We ran r²SCAN on Zn2Pt9Pd (space group No. 123) and found that its density of states at the Fermi level is 0.80 per eV per atom.
When Cs3B6H12Se4Br (space group No. 186) is calculated with r²SCAN, the E(VB) − E(VB−1) is 0.00 eV.
When Mo3Zn2N (space group P4132) is calculated with r²SCAN, the reflectance at 450 nm is 51 %, the reflectance at 550 nm is 53 %, the reflectance at 633 nm is 54 % and the reflectance at 650 nm is 54 %.
When Bi3AgPd4Sr2 (space group No. 115) is calculated with r2SCAN+rVV10, the avg. Bader charge (Sr) is 1.44 e, the avg. Bader charge (Pd) is -0.63 e, the avg. Bader charge (Ag) is -0.15 e and the avg. Bader charge (Bi) is -0.06 e.
When C2H6OS (space group P21/c) is calculated with r2SCAN+rVV10, the shear modulus G is 4.9 GPa, the modulus of elasticity is 12.7 GPa, the Poisson's ratio is 0.29, the ρ_calc is 1.37 g/cm^3, the bulk modulus B is 9.3 GPa and the elastic anisotropy index Aᵁ is 1.3.
We ran r²SCAN on Al4Ga2Sc3 (space group No. 12) and found that its plasma frequency ωp is 4.37 eV, its rms band velocity at the Fermi level is 5.89 ×10⁵ m/s, its bulk resistivity × electron mean free path is 16.3 ×10⁻¹⁶ Ω m², its min. plasma freq. is 3.55 eV, its maximum plasma frequency is 5.56 eV and its ρλ product along the best axis is 10.7 ×10⁻¹⁶ Ω m².
We ran r²SCAN on SrTaO3 (space group Imma) and found that its hyperbolic spectral bandwidth Δ(ħω) is 0.00 eV and its average imaginary part of the interband relative permittivity (800–2500 nm) is 0.18.
When Sr2Cu(AsO4)2 (space group C2/m) is calculated with r2SCAN+U, the electric field gradient Vzz at Sr is -6.33 ×10²¹ V/m², the EFG asymmetry (Sr) is 0.27, the absolute value of the nuclear quadrupole coupling constant of strontium is 46.7 MHz, the highest zero-field quadrupole resonance frequency of the Sr nuclei is 7.74 MHz, the electric field gradient Vzz at Cu is -8.66 ×10²¹ V/m² and the EFG asymmetry (Cu) is 0.18.